Computed values

Task: estimate the r2SCAN+rVV10 result for Ba4IrI2Br (space group P2/m).
Answer: absorption of a small sphere in water (400 to 700 nm) 11 μm²/μm³ and absorption of a small sphere in water (700 to 1350 nm) 12 μm²/μm³

Task: estimate the r2SCAN+rVV10 result for HgSnSe (space group P3m1).
Answer: absorption of a small sphere in water (400 to 700 nm) 7.9 μm²/μm³ and absorption of a small sphere in water (700 to 1350 nm) 2.0 μm²/μm³

Q: What does r2SCAN give for Mg6Zn2In (space group Immm)?
A: The absorption of a small sphere in water (400 to 700 nm) is 6.7 μm²/μm³ and the absorption of a small sphere in water (700 to 1350 nm) is 1.9 μm²/μm³.

Task: estimate the r2SCAN result for RhPtZnIn (space group Pmmm).
Answer: absorption of a small sphere in water (400 to 700 nm) 19 μm²/μm³ and absorption of a small sphere in water (700 to 1350 nm) 5.9 μm²/μm³